First-principles data

Calculations on the band of the rock of CH3 bonded to O (6 modes per cell) at the reacting site after the step O-H* + Si(nPr)(OMe)3 → O-Si(OMe)3* + C3H8 on amorphous SiO2 with 4.1 OH/nm² (cell area 1.5 nm²) with GGA-PBEsol (remark: not checked against measurements; one small patch, and a learned potential made the glass; the product may have lower forms) yield a per-cell infrared absorption intensity for light polarized normal to the surface of 44 km/mol.